Calculated properties

Q: What does PBE give for tetragonal KMgSn intermetallic (P4/nmm)?
A: The net magnetization is 0.00 μ_B/atom.

Q: What does r2SCAN+D4 give for SbAsTe (Pc)?
A: The crystallographic density D_x is 5.92 g/cc, the energy relative to competing phases is 109 meV per atom and the DOS(E_F) is 0.10 per eV per atom.